Simulation summary

HfZrTi2Ni4Ge4 (space group Pm) by DFT-PBEsol → frequency of the lowest Γ-point optical mode (negative values denote imaginary frequencies) 111.7 cm⁻¹
ThCdNAs (space group R-3m), +0.75% uniaxial strain along [11-20] by DFT-PBEsol → frequency of the lowest Γ-point optical mode (negative values denote imaginary frequencies) 61.38 cm⁻¹
BaAg2GeSSe3 (space group P1), +1% uniaxial strain along [100] by DFT-PBEsol → frequency of the lowest Γ-point optical mode (negative values denote imaginary frequencies) 30.48 cm⁻¹
ZrIn2Ga (space group I4/mmm) by DFT-r2SCAN → frequency of the lowest Γ-point optical mode (negative values denote imaginary frequencies) 86.48 cm⁻¹
TiPt2S2Se4 (space group P3m1), -1.5% biaxial strain in the (0001) plane, other dimensions held by rVV10 → frequency of the lowest Γ-point optical mode (negative values denote imaginary frequencies) 28.85 cm⁻¹
NiAgPb4 (space group P4/mmm) by DFT-HSE06 → frequency of the lowest Γ-point optical mode (negative values denote imaginary frequencies) 22.27 cm⁻¹
HfZrIn (space group P4/nmm), -3.6% biaxial strain in the (110) plane by DFT-HSE06 → frequency of the lowest Γ-point optical mode (negative values denote imaginary frequencies) 74.24 cm⁻¹
KNaPH (space group P3m1) by vdW-DF2 → frequency of the lowest Γ-point optical mode (negative values denote imaginary frequencies) 78.56 cm⁻¹
Sn3As2SeS5 (space group P1) by DFT-PBEsol → frequency of the lowest Γ-point optical mode (negative values denote imaginary frequencies) 37.02 cm⁻¹
LaIrGe3 (space group I4mm) by DFT-r2SCAN → frequency of the lowest Γ-point optical mode (negative values denote imaginary frequencies) 92.89 cm⁻¹
ordered TiMoS2.5Se1.5 (space group P3m1), +3.38% shear strain between [11-20] and [1-100] by rVV10 → frequency of the lowest Γ-point optical mode (negative values denote imaginary frequencies) 13.79 cm⁻¹
Li4HF3 (space group Pm-3m) by DFT-r2SCAN → frequency of the lowest Γ-point optical mode (negative values denote imaginary frequencies) 246.9 cm⁻¹, direction-averaged optical dielectric constant 2.226, polarization-averaged long-wavelength refractive index 1.492, optical anisotropy Δn (n_e − n_o) 0.000
Hf2NbSe2Te4 (space group P3m1), +1% uniaxial strain along [11-20] by r2SCAN+D3(BJ) → frequency of the lowest Γ-point optical mode (negative values denote imaginary frequencies) 18.08 cm⁻¹
ZrPd2O6 (space group P-31m), +1% uniaxial strain along [1-100], other dimensions held by DFT-r2SCAN → frequency of the lowest Γ-point optical mode (negative values denote imaginary frequencies) 192.5 cm⁻¹, direction-averaged optical dielectric constant 8.846, polarization-averaged long-wavelength refractive index 2.974
cobalt disilicide (space group I4/mcm), at 6 GPa by PET-OMAD-S (machine-learned potential) → frequency of the lowest Γ-point optical mode (negative values denote imaginary frequencies) 183.2 cm⁻¹
YSbO3 (space group R3m), at 1.5 GPa by SG4 → frequency of the lowest Γ-point optical mode (negative values denote imaginary frequencies) 127.8 cm⁻¹, direction-averaged optical dielectric constant 4.115, polarization-averaged long-wavelength refractive index 2.029, optical anisotropy Δn (n_e − n_o) -0.081